Computed values

When substitutional Er on the Hf site in ferroelectric orthorhombic HfO<sub>2</sub> is calculated with r2SCAN with HSE06 band edges + a polaron self-interaction correction (remark: a charge may not be stable; such peaks were too low in GaN; this method missed its lab check on levels), the PL peak position for radiative electron capture by the 0 charge state is 4.19 eV.

When the reaction MoH2Cp2* → MoH2(cyclo[CCHCHCHCH])(Cp)* + H* on Mo/N-terminated β-Mo2N(001) is calculated with harmonic transition-state theory on r2SCAN+rVV10//rev-vdW-DF2 (remark: the same calculation in rev-vdW-DF2 missed its lab check on barriers; it probably has a faster way to split), the log10 of the forward rate coefficient in s⁻¹ at 200 °C is 8.2, the log10 of the forward rate coefficient in s⁻¹ at 300 °C is 9.0, the log10 of the forward rate coefficient in s⁻¹ at 400 °C is 9.5, the log10 of the reverse rate coefficient in s⁻¹ per surface site at 300 °C, for unit coverages of the reacting species is 5.3 and the reactive sticking coefficient at 300 °C (log10) is 0.0.